{"formula": "Bi2Ge2Se5", "sg": "P-3m1", "xc": "r²SCAN+D4", "magnetization M [Bohr magnetons per atom]": 0.00}
{"formula": "C4F2O2Tl", "sg": "P-1", "xc": "r²SCAN+rVV10", "magnetization M [Bohr magnetons per atom]": 0.00}
{"formula": "Ti4Nb2Te6Se3", "sg": "Cm", "xc": "r²SCAN+D4", "magnetization M [Bohr magnetons per atom]": 0.24}
{"formula": "Cs4Ge9", "sg": "I4mm", "xc": "r²SCAN", "magnetization M [Bohr magnetons per atom]": 0.00}
{"formula": "EuH4Pt5", "sg": "Cmmm", "xc": "r²SCAN", "remark": "the magnetic order is undecided", "magnetization M [Bohr magnetons per atom]": 0.69}
{"formula": "BeCu3I5", "sg": "P1", "xc": "r²SCAN+rVV10", "magnetization M [Bohr magnetons per atom]": 0.00}
{"formula": "CsCl-type cesium hydride", "sg": "Pm-3m", "xc": "HSE06", "magnetization M [Bohr magnetons per atom]": 0.00}
{"formula": "Ba2LaAs2", "sg": "R-3m", "xc": "r²SCAN+rVV10", "magnetization M [Bohr magnetons per atom]": 0.00}
{"formula": "GdIS", "sg": "Pmmn", "xc": "GGA-PBE", "magnetization M [Bohr magnetons per atom]": 0.00}
{"formula": "manganese telluride", "sg": "Cm", "xc": "r²SCAN", "magnetization M [Bohr magnetons per atom]": 0.00}
{"formula": "hafnium oxide", "sg": "I4/m", "xc": "r²SCAN", "magnetization M [Bohr magnetons per atom]": 0.00}
{"formula": "SrSO4·H2O", "sg": "P3_2", "xc": "r²SCAN+rVV10", "magnetization M [Bohr magnetons per atom]": 0.00}
{"formula": "barium hexachloroplatinate", "sg": "P6_3/m", "xc": "r²SCAN+rVV10", "magnetization M [Bohr magnetons per atom]": 0.00}
{"formula": "zirconium monosilicide", "sg": "Pnma", "xc": "GGA-PBEsol", "magnetization M [Bohr magnetons per atom]": 0.00}
{"formula": "bismuth triiodide", "sg": "P6_3/mcm", "xc": "r²SCAN+rVV10", "magnetization M [Bohr magnetons per atom]": 0.00}
{"formula": "TiVP", "sg": "P-62m", "xc": "r²SCAN", "magnetization M [Bohr magnetons per atom]": 0.41}